Calculated properties

Calculations on neutral interstitial O in PbRe2O6 [R-3m, rhombohedral] (supercell of 27 atoms) with DFT-PBE yield a DOS within ~0.4 eV of E_F of 0.304 states/eV per atom.

Calculations on NbVN2 [P-6m2, hexagonal] with DFT-PBE yield a DOS within ~0.4 eV of E_F of 0.181 states/eV per atom.

Calculations on PdAu2Cu5 [P4/mmm, tetragonal] with DFT-PBE yield a DOS within ~0.4 eV of E_F of 0.292 states/eV per atom, a Hill shear modulus of 47.56 GPa, a Hill-averaged Young's modulus of 128.6 GPa, an elastic constant C11 of 192.0 GPa, an elastic constant C12 of 117.5 GPa and an elastic constant C13 of 129.2 GPa.

With DFT (r2SCAN), we obtain for TiSnS3Te [P3m1] a DOS within ~0.4 eV of E_F of 0.175 states/eV per atom.

With DFT-PBEsol, we obtain for a neutral Cr monovacancy in A15 Cr3Ge (supercell of 32 atoms) a DOS within ~0.4 eV of E_F of 0.766 states/eV per atom, a degree of spin polarisation around E_F of 1.08 %, a total spin moment per cell of 0.732 Bohr magnetons and a maximum spin magnetic moment on a single atom of 0.604 Bohr magnetons.

Calculations on a Pd atom occupying an Au lattice site in AuAg3 [P63/mmc, hexagonal] (1/6 substitution) with revTPSS (remark: doubtful) yield a DOS within ~0.4 eV of E_F of 0.248 states/eV per atom.

With WC, we obtain for ordered PbSi1.5Ge2.5 [Cm, monoclinic] a DOS within ~0.4 eV of E_F of 0.132 states/eV per atom.

With DFT (r2SCAN), we obtain for a neutral Fe monovacancy in CoFe [P21/m, monoclinic] (supercell of 32 atoms) a DOS within ~0.4 eV of E_F of 0.548 states/eV per atom, a degree of spin polarisation around E_F of -53.00 %, a total spin moment per cell of 72.23 Bohr magnetons and a maximum spin magnetic moment on a single atom of 2.999 Bohr magnetons.

Calculations on a neutral Se vacancy (6-fold site) in Ti3Se4 [P63/m] (28-atom cell) with DFT-PBE yield a DOS within ~0.4 eV of E_F of 0.674 states/eV per atom.

With DFT (LDA), we obtain for La substituting for Y in YBr [P-3m1] (25% La) a DOS within ~0.4 eV of E_F of 0.986 states/eV per atom.

With DFT-PBEsol, we obtain for a Ta atom occupying a Nb lattice site in niobium monosulfide [P-6m2, hexagonal] (12.5% Ta-doped) a DOS within ~0.4 eV of E_F of 0.578 states/eV per atom.

With DFT-PBE, we obtain for HfZr5N6 [P2/m] a DOS within ~0.4 eV of E_F of 0.315 states/eV per atom.

With DFT (r2SCAN), we obtain for CoCuInSb [Pmn21, orthorhombic] a DOS within ~0.4 eV of E_F of 0.559 states/eV per atom.

With DFT (LDA), we obtain for a neutral Al monovacancy (site 2 of 3) in WAl5 [P6322, hexagonal] (supercell of 36 atoms) a DOS within ~0.4 eV of E_F of 0.261 states/eV per atom.

Calculations on Ga substituting for Si in B20 NiSi [P213] (1 in 16) with DFT (r2SCAN) (remark: doubtful: the average over energy may be far from the value at the Fermi level itself, and can even change the other way) yield a DOS within ~0.4 eV of E_F of 0.332 states/eV per atom.

Calculations on Bi substituting for Si in MoGeSi [I4mm] (1 in 9) with rev-vdW-DF2 yield a DOS within ~0.4 eV of E_F of 0.217 states/eV per atom.

With DFT (r2SCAN), we obtain for ordered PtGe0.25Si0.75 [Pmc21, orthorhombic] a DOS within ~0.4 eV of E_F of 0.244 states/eV per atom.

Calculations on a Zr atom occupying a La lattice site in LaIr3Ge2 [P6/mmm, hexagonal] (1/6 substitution) with DFT-PBEsol (remark: doubtful: the average over energy may be far from the value at the Fermi level itself, and can even change the other way) yield a DOS within ~0.4 eV of E_F of 0.351 states/eV per atom.

Calculations on a neutral Ti monovacancy (site 1 of 2) in Ti2NbN3 [P-1, triclinic] (supercell of 24 atoms) with DFT (LDA) yield a DOS within ~0.4 eV of E_F of 0.374 states/eV per atom.

With revTPSS, we obtain for CoPtNi [P4/nmm] a DOS within ~0.4 eV of E_F of 1.145 states/eV per atom, a degree of spin polarisation around E_F of -58.10 % and a maximum spin magnetic moment on a single atom of 1.800 Bohr magnetons.

With DFT-PBE, we obtain for a neutral Hf vacancy (site 1 of 2) in Hf3TiC4 [R-3m] (32-atom cell) a DOS within ~0.4 eV of E_F of 0.282 states/eV per atom.

Calculations on a neutral O monovacancy (site 2 of 3) in Fe4O3F5 [Amm2, orthorhombic] (supercell of 24 atoms) with LAK yield a DOS within ~0.4 eV of E_F of 0.405 states/eV per atom, a degree of spin polarisation around E_F of -22.13 %, a total spin moment per cell of 1.922 Bohr magnetons and a maximum spin magnetic moment on a single atom of 3.990 Bohr magnetons.

With rev-vdW-DF2, we obtain for Nb4W4Al23Zn [I4/mmm] a DOS within ~0.4 eV of E_F of 0.353 states/eV per atom.

With rev-vdW-DF2, we obtain for Ta4NbVN6 [P-6, hexagonal] a DOS within ~0.4 eV of E_F of 0.207 states/eV per atom.